OH-terminated α-cristobalite SiO2(101) bearing 4.9 single Si–OH groups per square nanometer, surface O atom (bonded to H and Si, and to Hf of the adsorbate; level with the adsorbate-free surface's top heavy atom) beside the adsorbed product of the step O-HfCl(OH)2* + H2O → O-Hf(OH)3* + HCl (earlier: HfCl4 binds at O-H and loses Cl as HCl, then H2O replaces the grafted group's Cl with OH, releasing HCl (twice)), coverage 0.61 per nm²; PBEsol ΔSCF on r2SCAN+rVV10 geometries (remark: its lab check passed, but had no case like this; the product may have lower forms); O 1s core-level binding energy (CLBE, from the surface's pre-adsorption vacuum level, aligned to one measured peak) 539.60 eV; O 1s binding energy shift relative to the substrate peak 1.66 eV